According to HSE06 + Boltzmann transport with a constant relaxation time, SrPt$_{5}$ [P6/mmm] (DFT-r2SCAN optimised crystal structure) (remark: the same calculation in r2SCAN missed its lab check on Hall coefficients for a constant mean free path; the mean Hall coefficient's sign depends on the scattering that is assumed) has an ordinary R$_{H}$ at 295 K (H ∥ a, low-field limit, negative if electron-like) of 0.123 ×10⁻¹⁰ m³/C, a low-field ordinary Hall coeff. (295 K, B ∥ c, n-type negative) of 1.72 ×10⁻¹⁰ m³/C and a low-field ordinary Hall constant at 295 K, averaged over field directions (positive if hole-like) of 0.654 ×10⁻¹⁰ m³/C.

According to r2SCAN+rVV10, W4/Al(111) (most stable structure located, not reacted with the substrate) (remark: this method missed its lab check; rests on an intact structure that is metastable against reacting with the surface) has an energy gain per atom on clustering of isolated adatoms (positive if clustering is favorable) of 1.98 eV, an energy required to detach a single atom from the cluster onto the bare surface as an isolated adatom of 2.46 eV, an excess energy per atom relative to the bulk metal of 2.72 eV and a per-atom atomisation energy of the adsorbed cluster into gas-phase atoms, leaving the clean slab of 5.63 eV.

At the r²SCAN level, an N vacancy near the interface of SiO$_{2}$ on Si$_{3}$N$_{4}$ (z = 4.6 Å into a-Si$_{3}$N$_{4}$ (z = 0 at interface 1), bonding neighbors: 3 Si) (remark: one site in one model; not converged with the cell's size; the same calculation in HSE06 missed its lab check) shows an effective correlation energy U (negative for negative-U behavior), charge state 0 of 0.60 eV and an effective correlation energy U (negative for negative-U behavior), charge state -2 of 0.59 eV.

According to ωB97M-V/SMD//B3LYP-D4 with no outer waters, the TeO$_{2}$F$_{3}$(OH)²⁻ ion in water solution (octahedral, spin multiplicity 1) has a minimum Te–F Wiberg bond order of 0.38, a largest Wiberg index of any bond between tellurium and fluorine of 0.39, a lowest Wiberg bond index (WBI) among the tellurium–oxo bonds of 0.94, a largest Te=O Wiberg bond index of 0.95 and a WBO(Te–OH) of 0.55.

At the harmonic transition-state theory on r2SCAN+rVV10//rev-vdW-DF2 level, the dissociation of adsorbed BHCl into adsorbed BCl and H on W(110) (remark: the same calculation in rev-vdW-DF2 missed its lab check on barriers) shows a log10(k$_{f}$/s⁻¹) at 200 °C of 11.3, a log10(k$_{f}$/s⁻¹) at 300 °C of 11.5, a log10(k$_{f}$/s⁻¹) at 400 °C of 11.7 and a log10 of the backward rate constant in site⁻¹ s⁻¹ at 300 °C and unit coverages of 8.9.

At the scalar-relativistic r2SCAN level, an isolated neutral As–Rh atom pair (lowest electronic state found, interaction energy divided by the bare nuclear Coulomb repulsion) (remark: not checked against measurements) shows a screening function Φ(R = 1.3 Å) of 0.00225, a screening function Φ(R = 1.4 Å) of 0.00140, a screening function Φ(R = 1.5 Å) of 0.000805, a screening function Φ(R = 1.6 Å) of 0.000398, a screening function Φ(R = 1.8 Å) of -5.6e-05 and a screening function Φ(R = 2 Å) of -0.000226.

According to ωB97M-V//ωB97X-D3(BJ), the gas-phase reaction Hf(CH3O)3Cp + cyclo[NHSiH2NHSiH2] → Hf(cyclo[NSiH2NHSiH2])(CH3O)3 + CpH (second reactant: a molecular model of a silazane ring of two Si; surface modeled: silicon nitride) (remark: not checked against measurements; a structure keeps a stray imaginary mode) has a heat of reaction ΔH at 298 K of 49.9 kJ mol⁻¹, a Gibbs free energy of reaction at 100 °C and 1 bar of 40.1 kJ mol⁻¹, a Gibbs free energy of reaction at 200 °C and 1 bar of 38.5 kJ mol⁻¹, a Gibbs free energy of reaction at 300 °C and 1 bar of 37.1 kJ mol⁻¹ and a Gibbs free energy of reaction at 400 °C and 1 bar of 36.0 kJ mol⁻¹.

According to transition-state theory on optB88-vdW//r2SCAN+rVV10, the reaction N-H* + Hf(MeCp)2Me2 → N-Hf(MeCp)Me2* + MeCpH (Hf(MeCp)2Me2 = dimethylbis(methylcyclopentadienyl)hafnium) on AlN(0001) with 75% of the surface Al atoms bearing NH$_{2}$ and 25% bearing NH$_{3}$ (supercell area 1.00 nm², p$_{gas}$ = 10 Pa) (remark: r2SCAN+rVV10 missed its lab check on sticking probabilities; a higher saddle may lie on the way; a lower path may exist; crowded by its periodic images; the polar slab has an unscreened field; with estimated vibrations) has a lg(r$_{net}$ / s⁻¹) per site, competing pathways excluded, T = 150 °C of -21.0, a lg(r$_{net}$ / s⁻¹) per site, competing pathways excluded, T = 250 °C of -17.4, a lg(r$_{net}$ / s⁻¹) per site, competing pathways excluded, T = 350 °C of -15.0 and a lg(r$_{net}$ / s⁻¹) per site, competing pathways excluded, T = 450 °C of -13.1.

According to HISS + one-dimensional multiphonon theory with HSE06 coupling, $\mathrm{V_{O}}$ in beta-Ga$_{2}$O$_{3}$ (at the O site with 3 Ga neighbors (average distance 1.91 Å), spin moment 0 μB in the +2 charge state and 1 μB in the +1 charge state, with the +2 charge state in a metastable structure) (remark: one charge is never the lowest (negative U); one vibration describes it poorly; from an extrapolated curve; other routes probably dominate; near or past the s-wave limit, so it only shows fast capture; such values missed their lab check badly, and real capture can be far faster) has a direct multiphonon-emission cross section for conduction-band electron capture at room temperature, q = +2 of 1.9e-12 cm².

According to ωB97M-V/SMD//B3LYP-D4, the aqueous cleavage of the Si-Si bond of Si(SiH3)(OH)F-SiH3 (a cluster model of silicon) by F⁻ (3 further explicit waters, etchant at 1 mol/L, associative path) (remark: this method missed its lab check) has an electronic energy of the pre-reaction complex with respect to the separated reactants of -50.0 kJ mol⁻¹, a ΔE$_{elec}$ of TS1 (Si-F formation) vs. separated reactants of -57.8 kJ mol⁻¹, an electronic energy change from the separated reactants to the first intermediate (adduct) of -73.6 kJ mol⁻¹, an E$_{elec}$ of the Si–Si cleavage transition state TS2 relative to the sum of the isolated reactant energies of -27.4 kJ mol⁻¹, an electronic energy ΔE of intermediate 2 (after bond scission, with a new group bound to the centre) referenced to the free reactants of -34.0 kJ mol⁻¹ and a ΔE$_{elec}$ of the third TS (2 H transfers) relative to the isolated reactants of -8.9 kJ mol⁻¹.

According to RPBE, adsorption structure of HF on unterminated cubic TaN(100), distorted (coverage 0.65 per nm², reacted: split into F (on Ta) and H (on Ta), 1 F-H bond opened) (remark: the thin slab distorts; the surface is metastable, as it has a lower form) has a shortest F-Ta bond length between adsorbate and surface of 1.93 Å.

At the r2SCAN+rVV10 level, an m-Hf$_{0.5}$Zr$_{0.5}$O$_{2}$ (001) slab in vacuum (P21/c, 2 cation layers) (alternately stacked Hf and Zr planes, 2 F replacing one O at a coverage of 2 substitution(s) per 27 Å² cell on each face) (remark: not checked against measurements) shows a bulk-referenced out-of-plane strain between cation planes 1 and 2 (labeled from the higher-vacuum-level side) of 1.4 %.

At the B2GP-PLYP-D3(BJ)//ωB97X-D3(BJ) level, gaseous ZrF4(NHMe2) (name: (dimethylamine)tetrafluorozirconium) (remark: not checked against measurements) shows a vertical ionization potential of 11.23 eV and an IP_ad (cation is a complex of weakly interacting fragments) of 8.95 eV.

At the HSE06-D3(BJ) on r2SCAN+rVV10 geometries level, an antiparallel bilayer of CdBr2 on InSe midway between AbbA BaC and AbbA CbA stacking (site order bottom to top, uppercase = anion, coherently strained layers) (remark: not checked against measurements) shows an electrostatic potential step Δφ across the slab (vacuum above minus below) of 57.0 mV.

According to B3LYP-D4/C-PCM, Si–Br cleavage of SiH$_{3}$-Br by F⁻ (in water) (1 M etchant, 3 more waters treated explicitly, associative channel) (remark: this method missed its lab check; rough, as its top isn't a saddle) has a ΔG at 25 °C from the lower to the upper of the two points defining the ωB97M-V barrier of 34.5 kJ mol⁻¹.

At the HSE06 level, an O vacancy near the interface of HfO$_{2}$/SiO$_{2}$ on Si(001) (0.1 Å into the amorphous HfO2 from interface 2, the first interface of SiO2 with HfO2, at a site bonded to 2 Hf + 1 Si, Fermi level at the VBM of Si, against O2 molecules) (remark: one site in one model; the defect moves or rebonds away from this site; includes a wider rearrangement of the stack; not converged with the cell's size; a lower structure may be missing; not checked against measurements) shows a formation energy (q = +2) of 3.58 eV.

At the DD-PBE0 on HSE06 geometries level, $\mathrm{Fe_{In}}$ in bixbyite In$_{2}$O$_{3}$ (charge +1, spin 2, on the In site with 6 O at a mean 2.19 Å, about C2 symmetry, nucleus: In with 6 O at 2.12 to 2.29 Å, 3.33 Å from the atom with the most spin, mean of 2 alike) shows a net spin within the atom's Voronoi cell of 0.005 electrons.

According to GGA-PBEsol, ZrAu3 [Pmmn] (r2SCAN structure, axes a < c < b) has a ⟨v$_{F}$⟩ of 5.32 ×10⁵ m/s.

At the r2SCAN+rVV10 level, Mo(CO)6 adsorbed on a full inhibitor layer of CF3COOH (bound by CF3COOH + OH* → C2O2F3* + H2O; 3.6 per nm²), less one molecule per cell, on amorphous Al$_{2}$O$_{3}$ surface with an OH density of 7.2 nm⁻² (1.11 nm² of surface per supercell) (remark: not checked against measurements; one patch of a glass that a learned potential made; the slab has a lower form) shows an adsorption energy for molecular (undissociated) adsorption, negative if favourable of -1.06 eV.

At the r²SCAN level, the coincidence interface of NiAl(110) with N-terminated wurtzite AlN(000-1) (8:11 surface unit cells, twist angle 12.4°, in-plane strain in AlN of 3.7% and -2.7%) (remark: this method missed its lab check; an idealized interface; the partner is strained, as a thick film wouldn't be; a lower structure may exist; depends a little on the partner's thickness) shows an interfacial adhesion energy of 3.44 J m⁻².

According to transition-state theory on r2SCAN+rVV10, the reaction Hf(NMe2)4 → Hf(NMe2)3* + NMe2* (Hf(NMe2)4 = tetrakis(dimethylamido)hafnium) at a full inhibitor layer of ethanol (bound by EtOH → C2H5O* + ½ H2; 5.7 per nm²) on clean ruthenium (0001) surface (supercell area 1.57 nm², p$_{gas}$ = 10 Pa) (remark: not checked against measurements; from a constrained structure, not a true saddle; the final products' energy is unknown; the inhibitors move aside, over an unknown barrier; with estimated vibrations) has a lg(r$_{net}$ / s⁻¹) per site, competing pathways excluded, T = 150 °C of -29.3, a lg(r$_{net}$ / s⁻¹) per site, competing pathways excluded, T = 250 °C of -25.0 and a lg(r$_{net}$ / s⁻¹) per site, competing pathways excluded, T = 350 °C of -22.0.

According to ωB97M-V/SMD//B3LYP-D4 with no outer waters and a literature proton hydration energy, the aqueous-phase reaction SiF$_{2}$(OH)$_{2}$ + H$_{2}$O → SiF$_{2}$(OH)$_{3}$⁻ + H⁺ (remark: this method missed its lab check; the method's mean absolute error on like measurements is 4.1 log units) has an acidity constant pK_a at 25 °C of 2.5 and a standard reaction Gibbs energy at 25 °C of 14.0 kJ mol⁻¹.

At the r2SCAN + spin-orbit coupling level, Na$_{2}$Ca$_{2}$Ta$_{3}$O$_{10}$ [I4/mmm] (DFT-r2SCAN optimised crystal structure) shows a ballistic conductance per unit area across the (001) plane of 0.00221 ×10¹⁵ S/m², a ballistic conductance per unit area across the (100) plane of 0.190 ×10¹⁵ S/m², a ballistic conductance per unit area across the (110) plane of 0.195 ×10¹⁵ S/m², a ballistic conductance per unit area across the (101) plane of 0.189 ×10¹⁵ S/m² and a ballistic conductance per unit area across the (111) plane of 0.194 ×10¹⁵ S/m².

According to transition-state theory on rev-vdW-DF2//r2SCAN+rVV10, the reaction Al(CH3)3(g) + H* → Al(CH3)2* + CH4(g) (exchange with a surface group; the molecule's C atom bonds to the surface group's H atom, and the rest of the molecule stays on the surface) at a surface P atom on H-covered InP(001)-2×2 (one H on each dimer, 1.39 nm² cell) (remark: not checked against measurements) has a common logarithm of the barrier-crossing frequency per free site, in s⁻¹, from the gas at 1 Torr and 400 °C of 1.1, a common logarithm of the barrier-crossing frequency per free site, in s⁻¹, from the gas at 1 Torr and 550 °C of 1.0, a common logarithm of the barrier-crossing frequency per free site, in s⁻¹, from the gas at 1 Torr and 700 °C of 0.9, a log10 of the rate coefficient in s⁻¹ for crossing the barrier out of the adsorbed state at 400 °C of 6.8, a log10 of the rate coefficient in s⁻¹ for crossing the barrier out of the adsorbed state at 550 °C of 7.9 and a log10 of the rate coefficient in s⁻¹ for crossing the barrier out of the adsorbed state at 700 °C of 8.6.

At the r2SCAN on r2SCAN+rVV10 geometries level, tetragonal PbTiO$_{3}$ with In replacing Ti at a head-to-tail 90° (101) domain wall (q = -1, defect at (x, y, z) = (0.5, 0.5, 0.5) in the nonpolar parent cell, 1 defect/89 Å² of DW) (remark: not checked against measurements; the periodic cell distorts the wall's potential step; uncorrected for its images' field, which can attract the wall; a lower bound) shows a highest overall energy barrier for domain-wall motion past the defect in the easier direction of 0.178 eV and an overall barrier to wall passage through the defect, higher-barrier direction of 0.178 eV.

At the scalar-relativistic ωB97M-V level, an isolated neutral Fe–Xe atom pair (lowest state found, impact parameter b = 0, vs. E$_{cm}$) (remark: not checked against measurements) shows a minimum internuclear distance at a collision energy of 1 eV of 2.449 Å, a minimum internuclear distance at a collision energy of 3 eV of 2.056 Å, a minimum internuclear distance at a collision energy of 10 eV of 1.703 Å, a minimum internuclear distance at a collision energy of 30 eV of 1.415 Å, a minimum internuclear distance at a collision energy of 100 eV of 1.114 Å and a minimum internuclear distance at a collision energy of 300 eV of 0.870 Å.

According to optB88-vdW//r2SCAN+rVV10, the reaction Ru(PhEt)(Et-chd) → Ru(PhEt)* + Et-chd* (Ru(PhEt)(Et-chd) = (1-ethyl-1,4-cyclohexadiene)(ethylbenzene)ruthenium) at a full inhibitor layer of butylphosphonic acid (bound by BuPO3H2 → PC4H10O3* + ½ H2; 5.6 per nm²) on clean (100) surface of TiN (1.78 nm² of surface per supercell) (remark: not checked against measurements; a structure isn't fully relaxed; a surface atom is drawn up, over an unknown barrier; from a constrained structure, not a true saddle; its electronic state is in doubt) has a ΔE‡ relative to the separated reactants of 10.26 eV, a surface reaction barrier starting from the adsorbed state of 10.96 eV and a transition-state energy difference between the inhibited and uninhibited surfaces (inhibited − uninhibited, each at its best site) of 10.28 eV.

At the HSE06 on r2SCAN+rVV10 geometries level, wurtzite AlN with B on 12.5% of the cation sites (stress-free, one quasi-random Al42B6N48 cell, uniform polarization reversal through the layered hexagonal structure) (remark: not checked against measurements) shows a transition-state energy for polarization switching, relative to the initial polar state of 291.9 meV per formula unit.

According to LDA, O-deficient, Sr-doped monoclinic Hf$_{0.75}$Zr$_{0.25}$O$_{2}$ (P21/c), 6.25% of cation sites holding Sr and 3.12% of O sites empty for charge neutrality (cell and ions relaxed to zero stress, single Hf$_{23}$Zr$_{7}$Sr$_{2}$O$_{62}$ SQS cell) (remark: not checked against measurements) has a calculated band gap (counting any defect levels) of 3.64 eV.

According to r2SCAN+rVV10, the reaction aniline → NHPh* + H* (by N-H scission) on disordered RuO$_{2}$ layer on Ru(0001), with 3.8 OH per nm² (a model of ruthenium's native oxide) (1.57 nm² of surface per supercell) (remark: not checked against measurements; one patch of a glass that a learned potential made) has an energy of the adsorbed products relative to the separated reactants, with surface annealing of -0.95 eV.

According to PBE0-D3(BJ) on r2SCAN+rVV10 geometries, the reaction Si-O + NH3 → Si-NH2 + H-O of one molecule with one Si-O bond in non-crystalline SiO$_{2}$ (single typical site: bond length 1.61 Å, Si under attack with 4 O neighbors, departing O with 2 Si neighbors and a bond angle of 158°) (remark: not checked against measurements; a learned potential made the glass; other bonds change too) has a relative energy ΔE of the reactant complex (free gas + empty glass = 0) of -0.62 eV.

At the r2SCAN-D4//ωB97X-D3(BJ) level, the gas-phase dissociation SeOF → SeO + F (remark: not checked against measurements) shows a bond cleavage energy at 0 K of 3.45 eV.